Simulation summary

Sn₃InKGe₂ (No. 36), temperature: 300, mass of: K, mass: 85.5
functional: Boltzmann equation in PET-MAD, on a structure that the potential relaxed and DFT didn't, with K's mass set to 85.5
relative coherence contribution to the lattice thermal conductivity at 300 K (BTE, machine-learned potential, mass of one element modified): 3.89 %
four-phonon scattering fraction for heat-carrying phonons at 300 K (BTE, MLIP, one element's mass changed): 13.6 %
κ-weighted median phonon MFP at 300 K with mass substitution on one element (Boltzmann transport, ML force field): 28.7 nm
a-axis lattice thermal conductivity at 300 K (BTE, machine-learned potential, atomic mass of one element modified): 3.07 W m-1 K-1
b-axis lattice thermal conductivity κ_lat at 300 K with mass substitution on one element (machine-learned interatomic potential, phonon BTE): 2.70 W m-1 K-1
lattice thermal conductivity along the c axis at 300 K (BTE, machine-learning potential) with the atomic mass of one element changed: 1.71 W m-1 K-1

Y2GeO5 (C2/m), temperature: 300, mass of: Ge, mass: 195.0
functional: Boltzmann equation in PET-MAD, on a structure that the potential relaxed and DFT didn't, with Ge's mass set to 195
relative coherence contribution to the lattice thermal conductivity at 300 K (BTE, machine-learned potential, mass of one element modified): 3.87 %
four-phonon scattering fraction for heat-carrying phonons at 300 K (BTE, MLIP, one element's mass changed): 3.3 %
κ-weighted median phonon MFP at 300 K with mass substitution on one element (Boltzmann transport, ML force field): 75.6 nm
a-axis lattice thermal conductivity at 300 K (BTE, machine-learned potential, atomic mass of one element modified): 7.55 W m-1 K-1
b-axis lattice thermal conductivity κ_lat at 300 K with mass substitution on one element (machine-learned interatomic potential, phonon BTE): 13.72 W m-1 K-1
lattice thermal conductivity along the c axis at 300 K (BTE, machine-learning potential) with the atomic mass of one element changed: 10.97 W m-1 K-1

SnGa₂ZnN₄ (No. 121), temperature: 300, mass of: Sn, mass: 72.6
functional: Boltzmann equation in PET-MAD, on a structure that the potential relaxed and DFT didn't, with Sn's mass set to 72.6
relative coherence contribution to the lattice thermal conductivity at 300 K (BTE, machine-learned potential, mass of one element modified): 0.28 %
four-phonon scattering fraction for heat-carrying phonons at 300 K (BTE, MLIP, one element's mass changed): 4.4 %
κ-weighted median phonon MFP at 300 K with mass substitution on one element (Boltzmann transport, ML force field): 252.1 nm
a-axis lattice thermal conductivity at 300 K (BTE, machine-learned potential, atomic mass of one element modified): 80.98 W m-1 K-1
b-axis lattice thermal conductivity κ_lat at 300 K with mass substitution on one element (machine-learned interatomic potential, phonon BTE): 80.98 W m-1 K-1
lattice thermal conductivity along the c axis at 300 K (BTE, machine-learning potential) with the atomic mass of one element changed: 80.19 W m-1 K-1

BeGa2GeN4 (I-4), temperature: 300, mass of: Be, mass: 65.4
functional: Boltzmann equation in PET-MAD, on a structure that the potential relaxed and DFT didn't, with Be's mass set to 65.4
relative coherence contribution to the lattice thermal conductivity at 300 K (BTE, machine-learned potential, mass of one element modified): 0.18 %
four-phonon scattering fraction for heat-carrying phonons at 300 K (BTE, MLIP, one element's mass changed): 3.1 %
κ-weighted median phonon MFP at 300 K with mass substitution on one element (Boltzmann transport, ML force field): 140.2 nm
a-axis lattice thermal conductivity at 300 K (BTE, machine-learned potential, atomic mass of one element modified): 68.64 W m-1 K-1
b-axis lattice thermal conductivity κ_lat at 300 K with mass substitution on one element (machine-learned interatomic potential, phonon BTE): 68.64 W m-1 K-1
lattice thermal conductivity along the c axis at 300 K (BTE, machine-learning potential) with the atomic mass of one element changed: 60.95 W m-1 K-1

YCo3O6 (C2/m), temperature: 300, mass of: Co, mass: 92.9
functional: Boltzmann equation in PET-MAD, on a structure that the potential relaxed and DFT didn't, with Co's mass set to 92.9
relative coherence contribution to the lattice thermal conductivity at 300 K (BTE, machine-learned potential, mass of one element modified): 0.79 %
four-phonon scattering fraction for heat-carrying phonons at 300 K (BTE, MLIP, one element's mass changed): 4.9 %
κ-weighted median phonon MFP at 300 K with mass substitution on one element (Boltzmann transport, ML force field): 36.6 nm
a-axis lattice thermal conductivity at 300 K (BTE, machine-learned potential, atomic mass of one element modified): 34.91 W m-1 K-1
b-axis lattice thermal conductivity κ_lat at 300 K with mass substitution on one element (machine-learned interatomic potential, phonon BTE): 28.81 W m-1 K-1
lattice thermal conductivity along the c axis at 300 K (BTE, machine-learning potential) with the atomic mass of one element changed: 13.10 W m-1 K-1

Be₂GeO₄ (No. 148), temperature: 300, mass of: Be, mass: 65.4
functional: Boltzmann equation in PET-MAD, on a structure that the potential relaxed and DFT didn't, with Be's mass set to 65.4
relative coherence contribution to the lattice thermal conductivity at 300 K (BTE, machine-learned potential, mass of one element modified): 2.86 %
four-phonon scattering fraction for heat-carrying phonons at 300 K (BTE, MLIP, one element's mass changed): 3.2 %
κ-weighted median phonon MFP at 300 K with mass substitution on one element (Boltzmann transport, ML force field): 142.8 nm
a-axis lattice thermal conductivity at 300 K (BTE, machine-learned potential, atomic mass of one element modified): 20.21 W m-1 K-1
b-axis lattice thermal conductivity κ_lat at 300 K with mass substitution on one element (machine-learned interatomic potential, phonon BTE): 20.21 W m-1 K-1
lattice thermal conductivity along the c axis at 300 K (BTE, machine-learning potential) with the atomic mass of one element changed: 37.76 W m-1 K-1

Mg2SeS (R-3m), temperature: 300, mass of: Se, mass: 32.1
functional: Boltzmann equation in PET-MAD, on a structure that the potential relaxed and DFT didn't, with Se's mass set to 32.1
relative coherence contribution to the lattice thermal conductivity at 300 K (BTE, machine-learned potential, mass of one element modified): 4.55 %
four-phonon scattering fraction for heat-carrying phonons at 300 K (BTE, MLIP, one element's mass changed): 20.3 %
κ-weighted median phonon MFP at 300 K with mass substitution on one element (Boltzmann transport, ML force field): 9.8 nm
a-axis lattice thermal conductivity at 300 K (BTE, machine-learned potential, atomic mass of one element modified): 7.48 W m-1 K-1
b-axis lattice thermal conductivity κ_lat at 300 K with mass substitution on one element (machine-learned interatomic potential, phonon BTE): 7.48 W m-1 K-1
lattice thermal conductivity along the c axis at 300 K (BTE, machine-learning potential) with the atomic mass of one element changed: 8.72 W m-1 K-1

IrHfLiSi (No. 216), temperature: 300, mass of: Li, mass: 1.0
functional: Boltzmann equation in PET-MAD, on a structure that the potential relaxed and DFT didn't, with Li's mass set to 1
relative coherence contribution to the lattice thermal conductivity at 300 K (BTE, machine-learned potential, mass of one element modified): 2.58 %
four-phonon scattering fraction for heat-carrying phonons at 300 K (BTE, MLIP, one element's mass changed): 4.7 %
κ-weighted median phonon MFP at 300 K with mass substitution on one element (Boltzmann transport, ML force field): 29.8 nm
a-axis lattice thermal conductivity at 300 K (BTE, machine-learned potential, atomic mass of one element modified): 5.28 W m-1 K-1
b-axis lattice thermal conductivity κ_lat at 300 K with mass substitution on one element (machine-learned interatomic potential, phonon BTE): 5.28 W m-1 K-1
lattice thermal conductivity along the c axis at 300 K (BTE, machine-learning potential) with the atomic mass of one element changed: 5.28 W m-1 K-1

PtNiS₂ (No. 47), temperature: 300, mass of: S, mass: 79.0
functional: Boltzmann equation in PET-MAD, on a structure that the potential relaxed and DFT didn't, with S's mass set to 79
relative coherence contribution to the lattice thermal conductivity at 300 K (BTE, machine-learned potential, mass of one element modified): 0.15 %
four-phonon scattering fraction for heat-carrying phonons at 300 K (BTE, MLIP, one element's mass changed): 6.2 %
κ-weighted median phonon MFP at 300 K with mass substitution on one element (Boltzmann transport, ML force field): 91.7 nm
a-axis lattice thermal conductivity at 300 K (BTE, machine-learned potential, atomic mass of one element modified): 32.71 W m-1 K-1
b-axis lattice thermal conductivity κ_lat at 300 K with mass substitution on one element (machine-learned interatomic potential, phonon BTE): 38.06 W m-1 K-1
lattice thermal conductivity along the c axis at 300 K (BTE, machine-learning potential) with the atomic mass of one element changed: 23.49 W m-1 K-1

Ba3Lu4O9 (R3), temperature: 300, mass of: Lu, mass: 98.0
functional: Boltzmann equation in PET-MAD, on a structure that the potential relaxed and DFT didn't, with Lu's mass set to 98
relative coherence contribution to the lattice thermal conductivity at 300 K (BTE, machine-learned potential, mass of one element modified): 32.80 %
four-phonon scattering fraction for heat-carrying phonons at 300 K (BTE, MLIP, one element's mass changed): 6.6 %
κ-weighted median phonon MFP at 300 K with mass substitution on one element (Boltzmann transport, ML force field): 9.3 nm
a-axis lattice thermal conductivity at 300 K (BTE, machine-learned potential, atomic mass of one element modified): 1.41 W m-1 K-1
b-axis lattice thermal conductivity κ_lat at 300 K with mass substitution on one element (machine-learned interatomic potential, phonon BTE): 1.41 W m-1 K-1
lattice thermal conductivity along the c axis at 300 K (BTE, machine-learning potential) with the atomic mass of one element changed: 1.66 W m-1 K-1